DFT results

r2SCAN+rVV10 predicts that Rb2NaEuBr6 (Fm-3m) has an electron density of states mass of 4.5 m_e, an effective density of conduction states at 300 K of 2.4e+20 per cm³, a distance to the next conduction band of its spin of 4.16 eV, a hole mass of 2.5 m_e, a hole density of states mass of 6.1 m_e and an effective density of valence states at 300 K of 3.8e+20 per cm³.

DFT-r2SCAN predicts that rhombohedral Rb2Zn3PdF12 (R-3m) has an electron density of states mass of 17 m_e, an effective density of conduction states at 300 K of 1.8e+21 per cm³, a distance to the next conduction band of 0.00 eV, a hole mass of 1.6 m_e, a hole density of states mass of 3.7 m_e and an effective density of valence states at 300 K of 1.8e+20 per cm³.

DFT-r2SCAN gives hexagonal FrLi(NH2)2 (P6222) an electron density of states mass of 0.39 m_e, an effective density of conduction states at 300 K of 6.1e+18 per cm³, a distance to the next conduction band of 1.55 eV, a hole mass of 5.0 m_e, a hole density of states mass of 13 m_e and an effective density of valence states at 300 K of 1.2e+21 per cm³.

r2SCAN+rVV10 gives orthorhombic PbN2S2 (P212121) an electron density of states mass of 1.7 m_e, an effective density of conduction states at 300 K of 5.5e+19 per cm³, a distance to the next conduction band of 0.20 eV, a hole mass of 2.1 m_e, a hole density of states mass of 4.3 m_e and an effective density of valence states at 300 K of 2.3e+20 per cm³.

r2SCAN+U gives orthorhombic Ga2CrSbO8 (Cmmm) an electron density of states mass of 4.7 m_e, an effective density of conduction states at 300 K of 2.6e+20 per cm³, a distance to the next conduction band of its spin of 0.48 eV, a hole mass of 1.9 m_e, a hole density of states mass of 1.8 m_e and an effective density of valence states at 300 K of 5.9e+19 per cm³.

r2SCAN+U gives monoclinic Li4NiTaO6 (C2) an electron density of states mass of 4.4 m_e, an effective density of conduction states at 300 K of 2.3e+20 per cm³, a distance to the next conduction band of its spin of 1.53 eV, a hole mass of 2.9 m_e, a hole density of states mass of 3.5 m_e and an effective density of valence states at 300 K of 1.7e+20 per cm³.

DFT-r2SCAN predicts that orthorhombic Li2C2 (Immm) has an electron density of states mass of 0.71 m_e, an effective density of conduction states at 300 K of 1.5e+19 per cm³, a distance to the next conduction band of 2.15 eV, a hole mass of 2.2 m_e, a hole density of states mass of 5.0 m_e and an effective density of valence states at 300 K of 2.8e+20 per cm³.

DFT-r2SCAN gives monoclinic Sr(BrO3)2·H2O (C2/c) an electron density of states mass of 3.2 m_e, an effective density of conduction states at 300 K of 1.4e+20 per cm³, a distance to the next conduction band of 0.22 eV, a hole mass of 8.2 m_e, a hole density of states mass of 12 m_e and an effective density of valence states at 300 K of 1e+21 per cm³.

DFT-r2SCAN predicts that triclinic SrCaLaSbO6 (P-1) has an electron density of states mass of 0.77 m_e, an effective density of conduction states at 300 K of 1.7e+19 per cm³, a distance to the next conduction band of 0.19 eV, a hole mass of 2.5 m_e, a hole density of states mass of 3.9 m_e and an effective density of valence states at 300 K of 1.9e+20 per cm³.

r2SCAN+rVV10 gives monoclinic Rb2U3Se8 (C2/m) an electron density of states mass of 3.6 m_e, an effective density of conduction states at 300 K of 1.7e+20 per cm³, a distance to the next conduction band of its spin of 0.32 eV, a distance to the conduction bottom of the other spin of 0.34 eV, a hole mass of 1.3 m_e and a hole density of states mass of 3.0 m_e.

DFT-r2SCAN gives trigonal NaCaPuF6 (P3) an electron density of states mass of 33 m_e, an effective density of conduction states at 300 K of 4.8e+21 per cm³, a distance to the next conduction band of its spin of 0.06 eV, a hole density of states mass of 34 m_e, an effective density of valence states at 300 K of 5e+21 per cm³ and a distance to the next valence band of its spin of 0.17 eV.

r2SCAN+rVV10 gives FrTaCl6 (C2/c) an electron density of states mass of 4.7 m_e, an effective density of conduction states at 300 K of 2.6e+20 per cm³, a distance to the next conduction band of 0.00 eV, a hole mass of 8.4 m_e, a hole density of states mass of 11 m_e and an effective density of valence states at 300 K of 9.6e+20 per cm³.

DFT-r2SCAN predicts that rhombohedral Na3Np3GeS8 (R-3m) has an electron density of states mass of 6.5 m_e, an effective density of conduction states at 300 K of 4.2e+20 per cm³, a distance to the next conduction band of its spin of 0.00 eV, a distance to the conduction bottom of the other spin of 0.92 eV, a hole mass of 3.3 m_e and a hole density of states mass of 2.7 m_e.

DFT-r2SCAN gives orthorhombic SrGeOS2 (P212121) an electron density of states mass of 0.45 m_e, an effective density of conduction states at 300 K of 7.6e+18 per cm³, a distance to the next conduction band of 0.42 eV, a hole mass of 2.9 m_e, a hole density of states mass of 2.6 m_e and an effective density of valence states at 300 K of 1.1e+20 per cm³.

r2SCAN+rVV10 predicts that tetragonal Rb4SiS4 (P42/nmc) has an electron density of states mass of 0.37 m_e, an effective density of conduction states at 300 K of 5.7e+18 per cm³, a distance to the next conduction band of 0.28 eV, a hole mass of 8.0 m_e, a hole density of states mass of 9.4 m_e and an effective density of valence states at 300 K of 7.2e+20 per cm³.

r2SCAN+U predicts that monoclinic NiSe2O5 (C2/c) has an electron density of states mass of 8.6 m_e, an effective density of conduction states at 300 K of 6.3e+20 per cm³, a distance to the next conduction band of its spin of 0.00 eV, a hole mass of 2.8 m_e, a hole density of states mass of 4.4 m_e and an effective density of valence states at 300 K of 2.3e+20 per cm³.

r2SCAN+rVV10 predicts that orthorhombic KCaCl3 (Cmcm) has an electron density of states mass of 1.0 m_e, an effective density of conduction states at 300 K of 2.5e+19 per cm³, a distance to the next conduction band of 0.12 eV, a hole mass of 3.1 m_e, a hole density of states mass of 2.7 m_e and an effective density of valence states at 300 K of 1.1e+20 per cm³.

r2SCAN+rVV10 gives monoclinic C6H4BO2Br (C2/c) an electron density of states mass of 3.1 m_e, an effective density of conduction states at 300 K of 1.4e+20 per cm³, a distance to the next conduction band of 0.03 eV, a hole mass of 3.1 m_e, a hole density of states mass of 5.7 m_e and an effective density of valence states at 300 K of 3.4e+20 per cm³.

DFT-r2SCAN predicts that monoclinic SrMgF4 (P21/c) has an electron density of states mass of 0.55 m_e, an effective density of conduction states at 300 K of 1e+19 per cm³, a distance to the next conduction band of 1.98 eV, a hole mass of 16 m_e, a hole density of states mass of 17 m_e and an effective density of valence states at 300 K of 1.7e+21 per cm³.

r2SCAN+rVV10 predicts that triclinic C10H8Br2N2Zn (P-1) has an electron density of states mass of 5.2 m_e, an effective density of conduction states at 300 K of 2.9e+20 per cm³, a distance to the next conduction band of 0.03 eV, a hole mass of 4.9 m_e, a hole density of states mass of 9.6 m_e and an effective density of valence states at 300 K of 7.5e+20 per cm³.

DFT-r2SCAN gives monoclinic NaCdF4 (P21/c) an electron density of states mass of 6.8 m_e, an effective density of conduction states at 300 K of 4.5e+20 per cm³, a distance to the next conduction band of its spin of 0.00 eV, a hole mass of 5.2 m_e, a hole density of states mass of 8.0 m_e and an effective density of valence states at 300 K of 5.6e+20 per cm³.

r2SCAN+rVV10 predicts that orthorhombic Rb5SbS4Br2 (Amm2) has an electron density of states mass of 1.2 m_e, an effective density of conduction states at 300 K of 3.4e+19 per cm³, a distance to the next conduction band of 1.08 eV, a hole mass of 4.0 m_e, a hole density of states mass of 4.5 m_e and an effective density of valence states at 300 K of 2.4e+20 per cm³.

r2SCAN+rVV10 gives trigonal NaPbNpBr6 (P-31c) an electron density of states mass of 13 m_e, an effective density of conduction states at 300 K of 1.2e+21 per cm³, a distance to the next conduction band of its spin of 0.00 eV, a distance to the conduction bottom of the other spin of 0.67 eV, a hole mass of 41 m_e and a hole density of states mass of 9.7 m_e.

DFT-r2SCAN gives trigonal Tl3TbAs2O6 (P-3m1) an electron density of states mass of 5.6 m_e, an effective density of conduction states at 300 K of 3.4e+20 per cm³, a distance to the next conduction band of 0.01 eV, a hole mass of 1.1 m_e, a hole density of states mass of 3.3 m_e and an effective density of valence states at 300 K of 1.5e+20 per cm³.